Relaxed structures from a DFT study of a Ge dangling bond (backed by three Ge) near the interface of Al2O3 on Ge(001)

They can include metastable forms and reference structures, such as a clean host or a free molecule. Learned potentials proposed many of the starting structures, and made any amorphous part.

A reaction's end (Al52Ge96H4O90), relaxed in r2SCAN:
242
Lattice="11.3521 0 0 0 11.3521 0 0.9681 0.4424 29.8057" pbc="T T T"
O 8.523 8.743 0.082
Ge 5.021 10.565 0.421
Ge 2.064 1.951 0.524
Ge 4.401 4.227 0.482
Ge 7.481 1.419 0.682
Ge 10.599 4.874 0.734
Ge 1.081 6.537 0.812
Ge 7.464 7.439 0.829
Ge 9.88 9.703 0.875
Ge 3.361 0.314 1.894
Ge 5.982 2.932 1.917
Ge 0.304 3.031 1.921
Ge 3.083 5.737 1.958
Ge 5.836 8.794 1.976
Ge 8.854 5.851 2.103
Ge 0.245 8.469 2.074
Ge 8.779 0.063 2.187
Ge 1.762 10.118 3.222
Ge 4.475 7.251 3.336
Ge 10.292 1.55 3.389
Ge 7.348 4.405 3.373
Ge 4.644 1.593 3.502
Ge 1.766 4.304 3.467
Ge 7.34 9.998 3.54
Ge 10.194 7.228 3.625
Ge 0.371 0.132 4.781
Ge 8.812 2.97 4.786
Ge 5.943 5.851 4.784
Ge 3.092 8.679 4.767
Ge 5.99 0.127 4.912
Ge 3.169 2.943 4.907
Ge 0.323 5.745 4.875
Ge 8.777 8.645 4.975
Ge 1.708 7.239 6.243
Ge 4.526 10.051 6.248
Ge 1.743 1.517 6.292
Ge 7.431 1.556 6.276
Ge 4.569 4.423 6.259
Ge 10.228 4.355 6.261
Ge 7.352 7.197 6.31
Ge 10.262 10.102 6.256
Ge 8.854 0.151 7.7
Ge 0.297 2.951 7.682
Ge 5.987 2.982 7.666
Ge 3.143 5.832 7.67
Ge 8.81 5.772 7.68
Ge 0.284 8.641 7.672
Ge 5.945 8.656 7.685
Ge 3.144 11.449 7.703
Ge 4.579 1.536 9.1
Ge 10.25 1.565 9.132
Ge 1.727 4.39 9.098
Ge 7.405 4.366 9.101
Ge 4.538 7.248 9.099
Ge 10.217 7.208 9.104
Ge 1.698 10.052 9.093
Ge 7.4 10.067 9.099
Ge 3.133 2.931 10.519
Ge 8.799 2.952 10.537
Ge 5.994 5.831 10.456
Ge 11.661 5.804 10.536
Ge 3.103 8.648 10.503
Ge 8.794 8.62 10.527
Ge 6.017 11.505 10.548
Ge 11.671 11.487 10.516
Ge 4.595 4.398 11.835
Ge 10.241 4.346 11.935
Ge 4.556 10.035 11.884
Ge 10.216 10.099 11.889
Ge 1.734 1.501 12.002
Ge 7.454 1.541 12.031
Ge 7.361 7.19 11.957
Ge 1.706 7.268 11.968
Ge 3.168 5.768 13.249
Ge 6.011 3.079 13.327
Ge 8.85 5.791 13.339
Ge 5.949 8.673 13.332
Ge 11.621 8.762 13.347
Ge 11.576 2.866 13.399
Ge 8.802 11.346 13.442
Ge 3.203 11.412 13.406
Ge 1.683 4.401 14.621
Ge 4.585 1.636 14.713
Ge 4.519 7.164 14.723
Ge 10.098 7.421 14.699
Ge 7.017 10.301 14.815
Ge 7.572 4.297 14.852
Ge 1.717 10.094 14.901
Ge 10.306 1.361 14.965
Ge 11.665 5.979 15.827
Ge 2.971 2.889 16.046
Ge 6.29 6.015 15.993
Ge 8.389 8.706 16.013
Ge 8.479 2.366 16.209
Ge 2.829 8.306 16.15
Ge 6.265 1.313 16.378
Ge 0.669 0.353 16.55
O 7.432 7.246 16.695
O 1.491 7.061 16.828
H 11.001 5.238 17.002
O 1.724 1.894 17.053
O 6.103 2.957 17.405
O 9.089 9.502 17.382
H 6.126 11.569 17.415
O 3.577 9.124 17.468
O 3.453 3.592 17.621
O 5.758 5.795 17.705
O 8.729 2.408 18.032
O 11.696 11.002 18.087
O 6.473 9.164 18.195
Al 5.146 4.196 18.388
Al 6.597 7.334 18.526
Al 1.82 3.15 18.572
Al 0.978 6.771 18.591
Al 4.784 9.174 18.686
O 1.646 5.101 18.851
Al 7.038 2.441 18.978
O 11.403 3.073 18.968
Al 8.335 9.375 18.984
O 1.27 8.333 19.2
O 10.736 6.224 19.334
O 5.759 1.349 19.387
O 8.122 7.582 19.398
Al 11.688 9.78 19.389
Al 9.883 2.24 19.544
O 5.053 7.664 19.557
O 6.602 4.003 19.661
O 4.33 4.753 19.836
O 10.051 9.173 19.838
O 4.455 10.39 19.925
Al 11.213 4.603 20.033
O 7.697 10.672 20.042
O 2.468 2.999 20.226
O 8.147 1.917 20.31
Al 9.771 7.443 20.328
Al 6.011 11.289 20.26
Al 2.683 4.922 20.362
O 10.274 0.697 20.548
O 9.795 3.752 20.7
O 1.358 10.696 20.693
Al 5.629 4.415 21.11
O 2.956 6.573 21.095
Al 3.094 10.467 21.089
O 1.052 4.973 21.315
Al 4.532 7.49 21.258
Al 8.565 11.655 21.336
Al 8.431 3.12 21.608
Al 11.623 0.435 21.656
O 5.658 6.114 21.678
O 11.167 7.394 21.72
O 8.776 6.966 21.816
Al 2.73 2.378 21.869
Al 1.396 6.631 21.937
O 3.449 0.639 22.023
O 3.512 8.983 22.002
O 6.263 11.487 22.032
O 4.574 3.291 22.053
O 6.239 8.504 22.103
O 0.969 1.888 22.325
O 7.261 4.198 22.318
Al 7.072 6.97 22.272
O 8.807 1.658 22.562
O 8.509 10.323 22.663
Al 4.896 0.576 23.087
Al 10.039 7.096 23.053
Al 6.759 9.86 23.11
O 11.268 10.88 23.154
O 2.582 3.244 23.492
O 1.712 6.725 23.601
Al 4.304 3.449 23.802
Al 3.841 9.045 23.763
O 7.391 6.427 23.943
O 5.099 10.352 23.891
Al 0.902 2.685 24.046
Al 9.755 10.235 23.969
Al 7.112 4.573 24.086
O 10.384 5.774 24.225
O 9.998 8.443 24.181
O 4.825 1.819 24.32
Al 8.861 1.82 24.279
O 10.29 2.882 24.42
O 4.436 7.576 24.379
O 5.31 4.76 24.519
O 7.371 2.751 24.564
O 2.577 10 24.641
Al 1.041 10.901 24.561
Al 12.13 5.915 24.725
O 7.143 9.105 24.832
O 9.019 11.555 24.991
O 1.317 1.223 25.051
O 0.876 4.228 25.179
Al 9.935 4.389 25.387
Al 4.904 6.324 25.436
Al 7.647 7.451 25.368
O 11.211 10.056 25.587
O 8.156 4.703 25.664
Al 10.719 8.243 25.943
Al 5.169 1.46 26.063
O 12.015 6.962 26.149
O 6.574 11.719 26.181
Al 7.302 3.232 26.324
Al 6.416 9.96 26.266
O 9.046 7.622 26.412
Al 3.241 10.129 26.364
O 3.72 0.562 26.46
O 6.343 6.868 26.467
O 2.765 3.079 26.659
O 3.772 5.862 26.716
Al 8.39 11.664 26.734
Al 2.12 1.425 26.758
O 5.655 2.973 26.821
O 8.507 2.135 26.914
Al 0.913 3.824 26.957
O 10.45 4.041 27.044
O 2.755 8.491 26.965
O 4.877 9.583 26.959
O 1.691 10.956 27.228
Al 2.145 6.816 27.272
O 7.912 9.946 27.323
Al 11.261 10.559 27.44
O 11.935 2.152 27.489
Al 3.469 4.331 27.612
O 9.979 11.73 27.579
O 10.711 8.893 27.66
Al 10.138 2.263 27.765
O 1.779 5.071 27.868
Al 8.98 8.652 27.946
Al 6.399 6.81 28.276
Al 3.886 8.6 28.433
O 6.244 5.174 28.873
O 8.005 7.443 28.901
H 5.547 10.523 28.873
O 2.61 1.348 28.995
O 2.557 7.307 28.975
Al 2.135 11.026 28.997
O 5.255 7.777 29.07
H 10.983 5.042 29.169
O 11.77 10.783 29.307
O 9.613 2.59 29.432
O 3.961 3.76 29.367
O 3.299 9.906 29.456
O 7.323 0.738 29.666

A reaction's end (Al52Ge96H4O90), relaxed in r2SCAN:
242
Lattice="11.3521 0 0 0 11.3521 0 0.9681 0.4424 29.8057" pbc="T T T"
O 8.519 8.745 0.078
Ge 5.011 10.575 0.419
Ge 2.054 1.958 0.519
Ge 4.391 4.233 0.484
Ge 7.472 1.426 0.684
Ge 10.585 4.884 0.732
Ge 1.068 6.543 0.813
Ge 7.454 7.445 0.829
Ge 9.873 9.71 0.875
Ge 3.346 0.321 1.892
Ge 5.968 2.936 1.92
Ge 0.286 3.036 1.915
Ge 3.068 5.741 1.961
Ge 5.82 8.8 1.972
Ge 8.839 5.857 2.104
Ge 0.23 8.473 2.078
Ge 8.764 0.068 2.188
Ge 1.743 10.127 3.223
Ge 4.456 7.261 3.336
Ge 10.271 1.56 3.39
Ge 7.327 4.415 3.373
Ge 4.623 1.598 3.503
Ge 1.746 4.307 3.467
Ge 7.321 10.004 3.538
Ge 10.175 7.233 3.627
Ge 0.348 0.141 4.782
Ge 8.786 2.98 4.788
Ge 5.92 5.858 4.785
Ge 3.07 8.688 4.768
Ge 5.966 0.129 4.911
Ge 3.147 2.947 4.909
Ge 0.301 5.747 4.876
Ge 8.754 8.651 4.976
Ge 1.682 7.248 6.242
Ge 1.716 1.524 6.295
Ge 7.398 1.565 6.273
Ge 4.543 4.431 6.259
Ge 10.201 4.365 6.265
Ge 7.327 7.205 6.311
Ge 4.5 10.056 6.254
Ge 10.234 10.112 6.256
Ge 8.819 0.162 7.694
Ge 0.261 2.953 7.683
Ge 5.955 2.987 7.671
Ge 3.113 5.837 7.668
Ge 8.784 5.785 7.686
Ge 0.255 8.65 7.671
Ge 5.916 8.654 7.691
Ge 3.116 11.457 7.708
Ge 4.538 1.551 9.11
Ge 10.213 1.564 9.133
Ge 1.688 4.4 9.091
Ge 7.385 4.367 9.1
Ge 4.512 7.238 9.106
Ge 10.185 7.231 9.114
Ge 1.668 10.056 9.095
Ge 7.362 10.082 9.094
Ge 5.981 0.163 10.549
Ge 3.069 2.938 10.52
Ge 8.776 2.959 10.544
Ge 5.958 5.801 10.464
Ge 11.628 5.817 10.535
Ge 3.074 8.646 10.497
Ge 8.761 8.66 10.532
Ge 11.629 11.487 10.517
Ge 4.547 4.372 11.849
Ge 10.23 4.347 11.943
Ge 7.32 7.206 11.925
Ge 4.481 10.076 11.876
Ge 10.178 10.126 11.925
Ge 1.657 1.516 12.008
Ge 7.411 1.559 12.032
Ge 1.676 7.275 11.969
Ge 3.143 5.77 13.249
Ge 8.824 5.813 13.293
Ge 5.857 8.655 13.278
Ge 5.897 2.986 13.357
Ge 11.597 8.768 13.351
Ge 3.131 11.457 13.397
Ge 11.53 2.876 13.458
Ge 8.849 11.49 13.475
Ge 1.782 4.316 14.649
Ge 7.404 4.394 14.722
Ge 4.431 7.224 14.727
Ge 10.159 7.328 14.688
Ge 7.178 10.136 14.662
Ge 4.679 1.397 14.814
Ge 1.616 10.174 14.9
Ge 10.11 1.612 15.144
Ge 11.735 5.894 15.823
Ge 6.217 6.101 15.973
Ge 8.497 8.623 15.984
Ge 3.114 2.779 16.082
Ge 2.747 8.379 16.133
H 7.402 1.177 16.169
Ge 8.078 2.712 16.415
Ge 6.052 11.467 16.484
Ge 0.566 0.448 16.574
O 7.435 7.264 16.67
O 1.473 7.073 16.816
H 11.024 5.203 17.003
O 1.762 1.924 17.09
O 6.462 3.165 17.345
O 9.085 9.513 17.348
O 3.586 9.131 17.441
O 3.618 3.531 17.631
O 5.775 5.85 17.711
O 8.779 2.419 18.089
O 11.727 10.994 18.09
O 6.463 9.175 18.202
Al 5.263 4.224 18.38
Al 6.607 7.36 18.526
Al 1.864 3.152 18.567
Al 1.009 6.754 18.581
Al 4.763 9.171 18.685
O 1.718 5.092 18.799
Al 7.096 2.404 18.956
O 11.44 3.064 19.008
Al 8.393 9.366 18.974
O 5.876 1.195 19.072
O 1.307 8.316 19.2
O 10.769 6.2 19.332
O 8.15 7.578 19.373
Al 11.73 9.769 19.381
Al 9.906 2.227 19.568
O 5.063 7.678 19.568
O 6.595 3.914 19.719
O 4.381 4.778 19.816
O 10.093 9.147 19.812
O 4.458 10.405 19.912
Al 11.214 4.579 20.049
O 7.746 10.634 20.044
O 2.517 3.009 20.22
Al 6.058 11.262 20.164
O 8.123 1.881 20.345
Al 2.728 4.928 20.329
Al 9.801 7.427 20.32
O 10.274 0.693 20.564
O 9.786 3.737 20.711
O 1.371 10.692 20.698
Al 5.63 4.418 21.129
O 2.978 6.57 21.093
Al 3.11 10.479 21.088
O 1.083 4.966 21.284
Al 4.545 7.496 21.265
Al 8.541 11.658 21.356
Al 8.415 3.108 21.617
Al 11.63 0.433 21.658
O 5.671 6.118 21.687
O 11.182 7.376 21.718
O 8.79 6.966 21.805
Al 2.73 2.39 21.87
Al 1.416 6.616 21.929
O 6.281 11.542 21.939
O 3.461 0.657 22.008
O 3.528 8.992 21.998
O 4.58 3.289 22.059
O 6.257 8.503 22.102
O 0.974 1.892 22.323
O 7.266 4.205 22.333
Al 7.088 6.968 22.274
O 8.815 1.66 22.581
O 8.504 10.33 22.684
Al 4.936 0.613 23.032
Al 10.049 7.097 23.052
Al 6.774 9.849 23.115
O 11.278 10.881 23.159
O 2.585 3.248 23.496
O 1.729 6.703 23.594
Al 4.307 3.454 23.81
Al 3.867 9.073 23.754
O 5.132 10.385 23.837
O 7.409 6.433 23.946
Al 9.767 10.242 23.98
Al 0.906 2.687 24.053
Al 7.119 4.579 24.097
O 10.391 5.777 24.226
O 10.007 8.446 24.178
O 4.844 1.821 24.305
Al 8.871 1.826 24.295
O 10.299 2.887 24.431
O 4.452 7.602 24.379
O 5.312 4.771 24.519
O 7.38 2.757 24.574
O 2.599 10.014 24.637
Al 1.055 10.906 24.563
Al 12.138 5.916 24.725
O 7.141 9.105 24.84
O 9.032 11.559 25.004
O 1.323 1.227 25.058
O 0.88 4.231 25.185
Al 9.941 4.395 25.393
Al 4.904 6.339 25.433
Al 7.652 7.452 25.374
O 11.221 10.059 25.586
O 8.162 4.71 25.674
Al 10.725 8.247 25.944
Al 5.179 1.46 26.05
O 12.021 6.969 26.144
O 6.583 11.72 26.183
Al 7.307 3.237 26.333
Al 6.429 9.962 26.28
O 9.053 7.627 26.414
Al 3.248 10.136 26.367
O 3.726 0.57 26.456
O 6.345 6.871 26.468
O 2.767 3.087 26.661
O 3.771 5.871 26.712
Al 8.397 11.669 26.742
Al 2.129 1.431 26.769
O 5.657 2.973 26.815
O 8.513 2.14 26.919
Al 0.916 3.83 26.962
O 2.759 8.498 26.965
O 4.882 9.589 26.955
O 10.455 4.048 27.051
O 1.697 10.96 27.23
Al 2.146 6.824 27.272
O 7.921 9.949 27.331
Al 11.267 10.564 27.442
O 11.939 2.158 27.496
Al 3.47 4.341 27.612
O 9.986 11.734 27.586
O 10.719 8.897 27.661
Al 10.142 2.269 27.773
O 1.78 5.079 27.87
Al 8.988 8.654 27.954
Al 6.398 6.812 28.277
Al 3.883 8.604 28.437
O 6.234 5.177 28.873
O 8.003 7.444 28.901
H 5.541 10.536 28.868
O 2.615 1.351 28.985
O 2.549 7.318 28.976
Al 2.137 11.03 29.001
O 5.253 7.781 29.067
H 10.97 5.058 29.164
O 11.772 10.787 29.311
O 9.609 2.596 29.437
O 3.954 3.767 29.367
O 3.301 9.911 29.459
O 7.315 0.747 29.663

A reaction's end (Al52Ge96H4O90), relaxed in HSE06:
242
Lattice="11.3521 0 0 0 11.3521 0 0.9681 0.4424 29.8057" pbc="T T T"
O 8.529 8.74 0.077
Ge 4.999 10.566 0.443
Ge 2.047 1.961 0.528
Ge 4.379 4.238 0.489
Ge 7.457 1.428 0.677
Ge 10.587 4.887 0.749
Ge 1.067 6.553 0.815
Ge 7.459 7.454 0.82
Ge 9.871 9.712 0.865
Ge 3.335 0.321 1.904
Ge 5.96 2.941 1.921
Ge 0.294 3.044 1.934
Ge 3.065 5.747 1.967
Ge 5.829 8.8 1.986
Ge 8.833 5.864 2.107
Ge 0.227 8.482 2.08
Ge 8.767 0.077 2.179
Ge 1.74 10.132 3.23
Ge 4.457 7.264 3.342
Ge 10.271 1.565 3.393
Ge 7.322 4.418 3.375
Ge 4.619 1.605 3.508
Ge 1.747 4.319 3.479
Ge 7.327 10.015 3.542
Ge 10.172 7.241 3.629
Ge 0.345 0.144 4.787
Ge 8.784 2.985 4.788
Ge 5.919 5.862 4.79
Ge 3.069 8.693 4.772
Ge 5.965 0.136 4.914
Ge 3.147 2.954 4.917
Ge 0.298 5.757 4.881
Ge 8.755 8.66 4.981
Ge 1.681 7.256 6.248
Ge 1.714 1.53 6.299
Ge 7.397 1.572 6.277
Ge 4.544 4.436 6.268
Ge 10.197 4.371 6.268
Ge 7.325 7.212 6.314
Ge 4.499 10.062 6.258
Ge 10.234 10.118 6.263
Ge 8.817 0.167 7.7
Ge 0.259 2.961 7.687
Ge 5.954 2.992 7.678
Ge 3.111 5.843 7.674
Ge 8.783 5.792 7.69
Ge 0.254 8.656 7.678
Ge 5.914 8.661 7.696
Ge 3.115 11.463 7.712
Ge 4.537 1.555 9.116
Ge 10.211 1.571 9.137
Ge 1.686 4.406 9.097
Ge 7.383 4.374 9.106
Ge 4.509 7.244 9.112
Ge 10.184 7.235 9.121
Ge 1.667 10.063 9.101
Ge 7.362 10.087 9.101
Ge 3.066 2.943 10.526
Ge 8.774 2.965 10.55
Ge 5.957 5.808 10.47
Ge 11.627 5.822 10.542
Ge 3.072 8.652 10.505
Ge 8.759 8.663 10.54
Ge 11.628 11.495 10.521
Ge 5.981 0.168 10.556
Ge 10.231 4.35 11.949
Ge 4.544 4.377 11.852
Ge 7.32 7.21 11.936
Ge 4.482 10.079 11.883
Ge 10.177 10.133 11.928
Ge 1.655 1.521 12.014
Ge 7.411 1.564 12.039
Ge 1.673 7.28 11.977
Ge 3.139 5.771 13.255
Ge 8.824 5.813 13.301
Ge 5.859 8.66 13.288
Ge 5.895 2.993 13.36
Ge 11.596 8.778 13.358
Ge 3.133 11.464 13.399
Ge 11.527 2.878 13.465
Ge 8.849 11.493 13.481
Ge 1.773 4.321 14.657
Ge 7.404 4.393 14.731
Ge 4.433 7.221 14.731
Ge 10.149 7.342 14.693
Ge 7.168 10.156 14.673
Ge 4.681 1.405 14.815
Ge 1.628 10.176 14.904
Ge 10.114 1.607 15.15
Ge 11.737 5.915 15.828
Ge 6.22 6.101 15.986
Ge 8.483 8.632 15.993
H 7.405 1.191 16.126
Ge 3.106 2.781 16.086
Ge 2.757 8.378 16.141
Ge 8.082 2.708 16.416
Ge 6.035 11.482 16.518
Ge 0.576 0.445 16.574
O 7.421 7.277 16.671
O 1.487 7.08 16.813
H 11.031 5.238 17.02
O 1.759 1.921 17.087
O 6.465 3.161 17.349
O 3.606 9.126 17.44
O 9.083 9.507 17.355
O 3.615 3.523 17.634
O 5.79 5.843 17.719
O 8.783 2.422 18.083
O 11.732 10.984 18.081
O 6.47 9.179 18.222
Al 5.267 4.217 18.385
Al 6.614 7.364 18.532
Al 1.866 3.152 18.57
Al 1.008 6.748 18.578
Al 4.77 9.167 18.69
O 1.719 5.09 18.794
Al 7.102 2.391 18.948
O 5.918 1.146 19.032
O 11.442 3.064 19.007
Al 8.408 9.357 18.981
O 1.303 8.309 19.189
O 10.771 6.193 19.33
O 8.159 7.572 19.374
Al 11.736 9.764 19.374
Al 9.908 2.228 19.57
O 5.067 7.675 19.569
O 6.577 3.883 19.726
O 4.382 4.778 19.816
O 10.104 9.137 19.811
O 4.466 10.401 19.915
Al 11.217 4.574 20.044
O 7.769 10.622 20.054
O 2.519 3.009 20.221
Al 6.08 11.238 20.157
O 8.131 1.874 20.338
Al 2.728 4.926 20.323
Al 9.808 7.42 20.322
O 10.286 0.697 20.568
O 9.785 3.734 20.703
O 1.381 10.685 20.694
Al 5.625 4.415 21.13
O 2.975 6.568 21.09
Al 3.12 10.475 21.088
O 1.086 4.96 21.274
Al 4.544 7.489 21.262
Al 8.555 11.656 21.355
Al 8.412 3.105 21.607
Al 11.644 0.428 21.655
O 5.672 6.116 21.683
O 11.179 7.36 21.716
O 8.791 6.967 21.808
Al 2.737 2.388 21.871
Al 1.413 6.604 21.924
O 6.283 11.53 21.93
O 3.468 0.655 22.001
O 3.536 8.988 21.999
O 4.577 3.288 22.058
O 6.261 8.495 22.104
O 0.988 1.884 22.323
O 7.266 4.208 22.321
Al 7.089 6.962 22.274
O 8.816 1.662 22.573
O 8.509 10.33 22.683
Al 4.942 0.604 23.021
Al 10.05 7.091 23.051
Al 6.781 9.844 23.107
O 11.293 10.876 23.155
O 2.592 3.239 23.498
O 1.719 6.688 23.586
Al 4.313 3.443 23.808
Al 3.879 9.069 23.755
O 5.141 10.38 23.829
O 7.406 6.427 23.943
Al 9.78 10.238 23.967
Al 0.913 2.681 24.05
Al 7.118 4.576 24.086
O 10.39 5.775 24.226
O 10.015 8.445 24.171
O 4.849 1.81 24.296
Al 8.88 1.825 24.287
O 10.309 2.883 24.416
O 4.446 7.595 24.387
O 7.384 2.755 24.544
O 5.31 4.764 24.517
O 2.611 10.016 24.636
Al 1.064 10.903 24.564
Al 12.132 5.914 24.725
O 7.138 9.096 24.833
O 9.045 11.553 24.983
O 1.328 1.225 25.054
O 0.878 4.229 25.179
Al 9.943 4.384 25.38
Al 4.899 6.331 25.436
Al 7.643 7.446 25.371
O 11.229 10.054 25.579
O 8.164 4.696 25.655
Al 10.72 8.246 25.934
Al 5.187 1.448 26.041
O 12.023 6.977 26.135
O 6.592 11.711 26.161
Al 7.315 3.219 26.299
Al 6.428 9.958 26.266
O 9.047 7.624 26.403
Al 3.251 10.143 26.366
O 3.725 0.579 26.459
O 6.341 6.864 26.468
O 2.756 3.094 26.681
O 3.763 5.871 26.718
Al 8.406 11.656 26.711
Al 2.124 1.436 26.762
O 5.682 2.949 26.801
O 8.532 2.126 26.862
O 4.882 9.598 26.943
Al 0.906 3.829 26.955
O 10.449 4.044 27.039
O 2.759 8.506 26.968
O 1.694 10.967 27.222
Al 2.14 6.836 27.27
O 7.92 9.948 27.314
Al 11.265 10.56 27.431
O 11.93 2.158 27.483
Al 3.434 4.358 27.63
O 10.706 8.897 27.645
O 9.983 11.728 27.573
Al 10.136 2.262 27.753
O 1.757 5.092 27.863
Al 8.979 8.651 27.936
Al 6.387 6.818 28.277
Al 3.874 8.609 28.435
O 6.224 5.193 28.892
O 7.995 7.457 28.899
H 5.535 10.513 28.895
O 2.586 1.357 29.007
O 2.542 7.32 28.977
Al 2.129 11.034 28.991
O 5.245 7.791 29.059
H 10.976 5.045 29.181
O 11.768 10.773 29.297
O 9.568 2.588 29.404
O 3.939 3.774 29.378
O 3.294 9.92 29.449
O 7.286 0.748 29.699
